Simulation summary

| Compound | Space group | Case | Functional | Result |
|---|---|---|---|---|
| In6SnBi4 | P-6m2 | 119Sn Mössbauer spectrum | r2SCAN+rVV10 | tin isomer shift referenced to SnO₂ or CaSnO₃ 2.85 mm/s |
| AgCu₂SnTe₄ | I4̄2m, tetragonal | tin-119 Mössbauer spectra | r2SCAN+rVV10 | tin isomer shift referenced to SnO₂ or CaSnO₃ 2.08 mm/s; quadrupole splitting ΔEQ of Sn 0.13 mm/s; zz component of the Sn electric-field-gradient tensor in its principal axis system -1.59 ×10²¹ V/m²; EFG asymmetry parameter η at the Sn site 0.00 |